LDA gives Al2O6W in P-31m, trigonal an electron effective mass of 1.50 m0. PBEsol gives Si6Ta2Ti in C222, orthorhombic (remark: without LO-TO splitting) an ω_max(Γ) of 417 cm^-1. PBEsol gives AuCo2Sn2 in P3m1, trigonal (pressure: 3 GPa) a lowest Γ-point phonon frequency excluding acoustic modes (imaginary reported as negative) of 95.83 cm^-1. mTASK gives AuBa2N in R-3m, rhombohedral (remark: doubtful) a hole effective mass (harmonic mean over directions) of 0.582 m0.